Computed values

Formula  Symmetry  System  Functional  Result
Pt2 Si2 Sn1  P63/mmc, no. 194  -  DFT-r2SCAN  near-Fermi-level density of states (DOS, window half-width ≈ 0.4 eV) 0.283 states/eV per atom
Co1 Cu6  R-3, no. 148  -  DFT-r2SCAN  near-Fermi-level density of states (DOS, window half-width ≈ 0.4 eV) 0.382 states/eV per atom; electron spin polarization in an energy window around E_F -24.12 %; maximum site-projected spin moment 1.892 μ_B
Pd4 Si2 Sr1  P42/mnm, no. 136  neutral boron interstitial (B_i), periodic cell with 28 atoms  vdW-DF3-opt1  near-Fermi-level density of states (DOS, window half-width ≈ 0.4 eV) 0.447 states/eV per atom
MAX-phase V2GaC  -  yttrium on the vanadium site (Y_V), Y doping level: 6.25%  DFT-PBEsol  near-Fermi-level density of states (DOS, window half-width ≈ 0.4 eV) 0.553 states/eV per atom
Pd1 Y3 Zn2  P4/mmm, no. 123  -  DFT-HSE06  near-Fermi-level density of states (DOS, window half-width ≈ 0.4 eV) 0.553 states/eV per atom
PdAu2In  I-4m2  Zn substituting for In, 1 in 8  DFT-r2SCAN  near-Fermi-level density of states (DOS, window half-width ≈ 0.4 eV) 0.323 states/eV per atom
Cu1 Ga1 Ta4  P4/mcc, no. 124  tungsten on the tantalum site (WTa), 1/16 substitution  DFT-HSE06  near-Fermi-level density of states (DOS, window half-width ≈ 0.4 eV) 0.564 states/eV per atom
Ba2 Cu1 Sr2  P4/mmm, no. 123  neutral strontium antisite on the barium site (SrBa) (14-fold site), periodic cell with 30 atoms  DFT-HSE06  near-Fermi-level density of states (DOS, window half-width ≈ 0.4 eV) 0.906 states/eV per atom